Calculated properties

compound & space group & functional & remark & enthalpy of formation [eV atom⁻¹] \\
\hline
HgZn3Te4 & No. 160 & WC & doubtful: it includes the strain energy of another functional's geometry & -0.30 \\
Y4AgAu3Te2 & No. 44 & HSE06 & - & -0.95 \\